Simulation summary

- hexagonal Mn3Ge (space group P63/mmc), +2.4% biaxial strain in the (0001) plane: HISS frequency of the lowest Γ-point optical mode (negative values denote imaginary frequencies) 66.66 1/cm
- h-BN (space group P63/mmc), +3% shear strain between [1-100] and [0001]: vdW-DF3-opt2 energy relative to the unstrained structure 0.146 meV/atom, shear stress component 0.174 GPa
- Al2CuAuO4 (space group P-6m2): DFT-PBEsol bulk elastic modulus 188 GPa
- Al3Sc2LaN6 (space group P3m1): DFT-PBEsol bulk elastic modulus 201 GPa
- HgCsSb (space group R3m): PET-OMat-S (machine-learned potential) (remark: without LO-TO splitting) maximum zone-center phonon frequency (no LO-TO splitting) 110 1/cm
- Al2Ag3Au3 (space group P-62m): PET-OMAD-S (machine-learned potential) mean atomic volume 16 A^3/atom
- AlSiS (space group R-3m): PBE0 computed Eg (direct) 2.948 eV
- Ru2Sc3Si (space group P4/mmm): PET-OMat-S (machine-learned potential) bulk elastic modulus 125 GPa
- L12 Pt3Mn, +0.8% biaxial strain in the (110) plane: DFT-r2SCAN electronic DOS in a window of about ±0.2 eV centered on the Fermi energy 0.716 states/eV per atom, average vF 4.724 10⁵ m/s, spin polarisation of the electronic states near the Fermi level 20.35 %, maximum atom-resolved spin moment 4.143 μ_B, energy relative to the unstrained structure 2.351 meV/atom, mean in-plane normal stress in the tension-positive convention 3.072 GPa; vs observed: unstrained Pt3Mn (Cu3Au type, Pm-3m): ordered moment 3.6 μB (for Mn, 77 K, neutron diffraction and magnetization)
- Sr3Ra3Te2O4 (space group P-1): mBEEF computed band gap 2.5 eV
- Ti8CN (space group Fm-3m): DFT-r2SCAN (remark: without LO-TO splitting) maximum zone-center phonon frequency (no LO-TO splitting) 604 1/cm
- HgAsOSe (space group C2): TM E_f -0.5 eV per atom